At the HSE06 hybrid DFT level, GaCd2AgSe2S2 (space group Cm) shows a calculated bandgap energy of 1.0 eV.
At the G0W0 with spin-orbit coupling level, TiPbBa2O6 (space group Fm-3m) shows a calculated bandgap energy of 3.2 eV.
At the r2SCAN meta-GGA level, Au2NbTa2 (space group I4/mmm) shows a calculated bandgap energy of 0.0 eV.
According to HSE06 hybrid DFT, Ti2Ba3O7 (space group I4/mmm) has a calculated bandgap energy of 3.4 eV.